Crystal & Symmetry & Case & Method & Remark & Result \\
\hline
Pt4 cluster adsorbed on clean AlN(10-10) & - & lowest-lying isomer found, unreacted with the support & HSE06+D3(BJ)//r2SCAN+rVV10 & the same calculation in r2SCAN+rVV10 missed its lab check; a larger cell may hold a lower, longer shape & binding energy per atom against isolated adatoms (positive if bound) 0.55 eV; binding energy per atom against free atoms (positive if bound) 4.61 eV; energy to split into adsorbed clusters of 2 and 2 atoms 1.40 eV \\
Cu at the Σ7 symmetric tilt grain boundary with [0001] tilt axis and (21-30) boundary plane in hcp Ru & - & areal solute density 1/0.61 nm⁻² & DFT (r2SCAN) & only its sign was checked against measurements; the host has moments that may be an artifact & Rice-Wang change in the work of separation per solute atom (negative if embrittling) (solute left where the cleavage finds it) -0.68 eV; change in the work of separation per area (solute left where the cleavage finds it) -0.18 J/m² \\
single Mo impurity atom in fluorosilicate glass (FSG) (SiOF) with 7% F & - & net charge +1, Fermi energy at midgap, cell average over ground-state sites & HSE06 on r2SCAN geometries & not checked against measurements; the glass is a bond-switching model & solution energy (against a free Mo atom) -1.41 eV \\
alpha-TeO2 & - & interstitial F, chemical potentials referenced to the elemental phases & r2SCAN with HSE06 band edges & a lower state may be missing; not checked against measurements & formation energy with Fermi level in mid gap -1.34 eV; most stable charge with Fermi level in mid gap -1 e \\
a free-standing (001) film of 10 cation layers cut from rutile (P42/mnm) TiO2 & - & 2×2 cell, with 4 H2O taken up on each face per 84 Å² cell & one-shot HSE06 on r2SCAN+rVV10 orbitals and geometries & not checked against measurements; sensitive to the arrangement of H; one-shot gaps come out too wide in this compound; the k-mesh can miss a band edge & electron affinity (from the bulk band edge, mean of both faces) 3.46 eV \\
alpha-Si3N4 & - & Na on the Si site, 6c Wyckoff site, 4 N neighbors, mean distance 1.74 Å & hybrid DFT (HSE06) & this charge state isn't settled & distance from the Na atom to its nearest neighbour, N (charge -3) 2.04 Å; displacement of the Na atom from the lattice site (charge -3) 0.14 Å \\
dried non-crystalline SiO2 featuring exposed, strained Si sites and free OH groups at an areal density of 1.4 nm⁻² & - & GeCl4 adsorbed, supercell area of 1.45 nm² & r2SCAN+rVV10 & one patch of a glass that a learned potential made; the slab has a lower form & shortest distance from the molecule's Cl to the surface's H 2.69 Å; net Bader charge of the adsorbed molecule 0.03 e \\
dangling bond of Si3≡C• type near the SiO2 interface with both polar faces of 4H-SiC (model 4) & - & 0.8 Å into the 4H-SiC from interface 2, the C face, (000-1), of 4H-SiC against SiO2, total charge 0, reaction: C• + H2 → C-H + H & r2SCAN+rVV10 & one path at one site in one model; the products have a lower arrangement; the same calculation in HSE06 missed its lab check & reverse barrier 0.16 eV; reaction energy (final less initial state) -0.05 eV \\
the aqueous cleavage of the Ga-O bond of Ga(OH)2(H2O)-OZn(OH)(H2O)2 (a cluster model of an oxide of In, Ga, Zn or Sn, such as IGZO or ITO) by HCl & - & 3 further explicit waters, etchant at 1 mol/L, its parts already together, a path on which the metal first binds the new group & ωB97M-V/SMD//B3LYP-D4 & this method missed its lab check; includes the metal's uptake of water; the metal may hold too few waters; forms with a further bridge, which can be much lower, were left out & Gibbs energy of the reactant complex relative to the separated reactants (25 °C) -62.0 kJ/mol; Gibbs energy of the first transition state relative to the separated reactants (Ga-Cl forms, 25 °C) -39.1 kJ/mol; Gibbs energy of the intermediate relative to the separated reactants (with the bond whole and a new group other than water on the metal, 25 °C) -51.1 kJ/mol; Gibbs energy of the second transition state relative to the separated reactants (Ga-O breaks, 25 °C) -24.3 kJ/mol; Gibbs energy of the product complex relative to the separated reactants (25 °C) -26.6 kJ/mol \\
amorphous indium gallium oxide with an atomic In:Ga ratio of 1:2 & - & Ga atom (bonded to 5 O at 1.89 to 2.06 Å), non-defective cell, melt-quench realization 1 & DFT (r2SCAN) & such values missed their lab check; a learned potential made the glass & quadrupole coupling C_Q of ⁷¹Ga -20.5 MHz; field-gradient asymmetry η 0.14 \\
Ti(NH3)F3* dissociation to Ti(NH3)F2* + F* on the TiN(100) surface exposing both N and Ti & - & - & rev-vdW-DF2 & this method missed its lab check & activation barrier from the adsorbed reactant 1.09 eV \\
ferroelectric Pca2_1 Hf0.5Zr0.5O2(001) film sandwiched between W(110) electrodes under short-circuit conditions & - & 8 cation planes thick, ordered alloy, bcc W strained to fit the film, abrupt single-domain model, polarization counted from cubic fluorite, with 1/6 O added for each outermost cation at its top interface, at the bottom electrode & PBEsol with a finer k-mesh on r2SCAN+rVV10 geometries & the same calculation in r2SCAN+rVV10 missed its lab check; includes any change in the interface's bonding & change in the electron barrier on polarization switching (pointing away from the electrode minus toward it) -0.25 eV \\
oxygen interstitial near the heterointerface of an amorphous HfO2 film on amorphous InGaZn4O7 & - & 1.9 Å from interface 1 in a-HfO2, coordinated by 2 Hf and 1 O in the +2 charge state and by 4 Hf in the -2 charge state & HISS & one site in one model; a metastable level in HSE06; the glass itself may hold the carrier; the same calculation in HSE06 missed its lab check & transition level above valence band of amorphous InGaZn4O7 (0/-1) 2.69 eV \\
the reaction TaH2(Cp)* → TaH(Cp)* + H* on Si-terminated TaSi2(10-12) & - & - & harmonic transition-state theory on RPBE//rev-vdW-DF2 & - & log10 of the backward rate constant in s⁻¹ (300 °C, per site at unit coverages) 9.7 \\
Ta2N & No. 162 & H interstitial migration, H surrounded by 4 Ta and 3 N at the rate-determining saddle point for three-dimensional diffusion & DFT (r2SCAN) & rough, from a coarse k-mesh & relaxation volume 2.5 Å³ \\
amorphous Al2O3 & - & one Kr atom, at one cell's bottleneck, in a ring of 5 Al and 5 O atoms, centred 1.22 Å from the nearest atom of the undisturbed glass, closest contact Kr to O 2.44 Å & transition-state theory on r2SCAN+rVV10 & not checked against measurements; a learned potential made the glass; bonds of the glass change; uncertain by an order of magnitude or more; a real film may be far more permeable & log10 of the permeability in mol/(m s Pa) (that cell's, dilute gas, 25 °C) -109.4; log10 of the permeability in mol/(m s Pa) (that cell's, dilute gas, 200 °C) -74.3; log10 of the permeability in mol/(m s Pa) (that cell's, dilute gas, 400 °C) -56.5 \\